Formula, Space group, experiment, Functional, Remark, net spin moment [Bohr magnetons per atom]
rhombohedral samarium orthoferrite (SmFeO3), R3c, "SmFeO3 (orthoferrite, Pnma): saturation moment per atom 0.0082 μB (in a saturating field, weak ferromagnetic moment of canted antiferromagnet)", DFT (r2SCAN), 4f moments left out, 0.00
hexagonal Fe2Be3Zn, P63/mmc, -, DFT (PBE), -, 0.66